Calculated properties

At the r2SCAN+rVV10 level, tetragonal Dy2O2Te (101) grown on cubic Si (111) shows a minimum distance across the interface d_min of 1.72 Å.